adsorbate-free amorphous Al<sub>2</sub>O<sub>3</sub>, etch step *AlCl2 + HCl(g) → *AlCl2-Cl + H (on 1 O) (HCl splitting its H-Cl bond; once the site has reacted with 2 HCl), at a site with one Al that starts bonded to O at 1.84, O at 1.87, O at 1.90, Cl at 2.12 and Cl at 2.39 Å, 1.11 nm² cell | r2SCAN+rVV10 (remark: one patch of a glass that a learned potential made; charges from the smooth valence density) | total Bader charge of the gas-derived atoms at the transition state: -0.07 e | Bader charge summed over all atoms from the incoming gas in the adsorbed-product configuration: -0.11 e